DFT results

* K2MoO2(PO4) [Fmm2]: r2SCAN+U electrons per atom (filled shells, K 3p) 6.0, band centre from the valence band top (filled shells, K 3p) -12.66 eV, electrons per atom (filled shells, Mo 4d) 3.6, band centre from the valence band top (filled shells, Mo 4d) -4.12 eV, electrons per atom (filled shells, P 3p) 1.0, band centre from the valence band top (filled shells, P 3p) -6.28 eV
* C2GaGeNb4 [P-6m2, no. 187]: r²SCAN electrons per atom (filled shells, Ge 4s) 1.3, band centre from the Fermi level (filled shells, Ge 4s) -9.07 eV, electrons per atom (filled shells, Ge 4p) 2.7, band centre from the Fermi level (filled shells, Ge 4p) -3.32 eV, electrons per atom (filled shells, C 2p) 3.1, band centre from the Fermi level (filled shells, C 2p) -4.70 eV
* Y4AgGa12 [Im-3m]: r²SCAN electrons per atom (filled shells, Y 4d) 2.3, band centre from the Fermi level (filled shells, Y 4d) -2.76 eV, electrons per atom (filled shells, Ag 4d) 9.6, band centre from the Fermi level (filled shells, Ag 4d) -5.89 eV, electrons per atom (filled shells, Ga 4s) 1.1, band centre from the Fermi level (filled shells, Ga 4s) -6.46 eV
* Mg8PtSn2 [Immm, no. 71]: r²SCAN electrons per atom (filled shells, Pt 5d) 9.5, band centre from the Fermi level (filled shells, Pt 5d) -3.58 eV, electrons per atom (filled shells, Sn 5s) 1.8, band centre from the Fermi level (filled shells, Sn 5s) -7.76 eV, electrons per atom (filled shells, Sn 5p) 4.4, band centre from the Fermi level (filled shells, Sn 5p) -2.89 eV
* MgRu2Sc3 [P4/mmm, no. 123]: r²SCAN electrons per atom (filled shells, Sc 3d) 1.9, band centre from the Fermi level (filled shells, Sc 3d) -1.77 eV, electrons per atom (filled shells, Ru 4d) 7.6, band centre from the Fermi level (filled shells, Ru 4d) -1.94 eV
* Ga6Pd5 [Immm, no. 71]: r²SCAN electrons per atom (filled shells, Pd 4d) 9.3, band centre from the Fermi level (filled shells, Pd 4d) -3.79 eV, electrons per atom (filled shells, Ga 4s) 1.1, band centre from the Fermi level (filled shells, Ga 4s) -7.16 eV, electrons per atom (filled shells, Ga 4p) 2.0, band centre from the Fermi level (filled shells, Ga 4p) -4.17 eV
* GeLaPt3 [P4mm, no. 99]: r²SCAN electrons per atom (filled shells, Ge 4s) 1.4, band centre from the Fermi level (filled shells, Ge 4s) -9.83 eV, electrons per atom (filled shells, Ge 4p) 2.8, band centre from the Fermi level (filled shells, Ge 4p) -4.37 eV
* Ga3Nb3Sb3Ti7 [P-62m, no. 189]: r²SCAN electrons per atom (filled shells, Ti 3d) 3.0, band centre from the Fermi level (filled shells, Ti 3d) -1.50 eV, electrons per atom (filled shells, Nb 4d) 4.4, band centre from the Fermi level (filled shells, Nb 4d) -1.80 eV, electrons per atom (filled shells, Ga 4s) 1.2, band centre from the Fermi level (filled shells, Ga 4s) -6.71 eV